r2SCAN meta-GGA gives Si at the Σ3 (112)[1-10] symmetric tilt grain boundary in fcc Cu (substituting for Cu 3.2 Å from the boundary plane, one solute atom per 0.63 nm²) (remark: this method missed its lab check) an E_seg vs. substitutional solute in bulk Cu (E_seg < 0: segregation favored) of -0.04 eV.